Calculated properties

compound; symmetry; case; functional; result
CaRhNiSi2; I-4m2; (100) surface, 4.0 Å film; MS-B86bl; vacuum work function 3.89 eV
tetragonal Ga4AuSr2Ge3; P-4m2; neutral interstitial Xe (Xe(i)), 40-atom supercell; vdW-DF2; DOS within ~0.4 eV of E_F 0.311 states/eV per atom